Compound; Symmetry; Functional; Remark; net spin moment [Bohr magnetons per atom]
N2 Sc2 Zr1; Immm, no. 71; r2SCAN+rVV10; -; 0.00
Np1 O3 Rb1; Pm-3m, no. 221; r²SCAN; the magnetic order is undecided; 0.40
F4 Na2 Pd1; P21/c, no. 14; r2SCAN+rVV10; -; 0.00
VW2O8; C2/m; r2SCAN+rVV10; the magnetic order is undecided; 0.09
LaCoAsH; P4/nmm; r²SCAN; -; 0.00
TmLuOs; Pnma; r²SCAN; 4f moments left out; 0.00
S1 Sc6 Se2; P21/c, no. 14; r2SCAN+rVV10; -; 0.00
Be1 Ge1 Sb2; I-42d, no. 122; r2SCAN+rVV10; -; 0.00
Ti7Nb8PdC16; P-1; r²SCAN; -; 0.00
Ga2 Mn1; P-1, no. 2; r²SCAN; -; 0.00
C15 YIr2; -; r2SCAN+rVV10; -; 0.00
N8 Ta1 Ti4 Zr1; Amm2, no. 38; r²SCAN; -; 0.00
Ce2Co12Si7; P-6; r²SCAN; -; 0.23
Au3 I8 Rb3; C2/c, no. 15; r2SCAN+rVV10; -; 0.00
C1 Cl1 La1; C2/m, no. 12; r2SCAN+D4; -; 0.00
As3 Se1 Tm4; I4/mmm, no. 139; r²SCAN; 4f moments left out; 0.00
K2Ti2O5; C2/m; HSE06; -; 0.00
Mg7 Pr24 Ti1; P4/mmm, no. 123; r²SCAN; 4f moments left out; 0.00
1T-titanium disulfide; -; r2SCAN+rVV10; -; 0.00
C1 Ca1 Mn1; P4/nmm, no. 129; r2SCAN+rVV10; -; 0.00
Mn1 Ni1 O6 Sc2; P21/c, no. 14; r2SCAN+U; -; 0.50
N4 Sc5; R-3m, no. 166; r²SCAN; -; 0.00
Mn1 Pa1 Si2; Pnma, no. 62; r2SCAN+rVV10; -; 0.00
Be4 Ir1 Ti1; F-43m, no. 216; r²SCAN; -; 0.00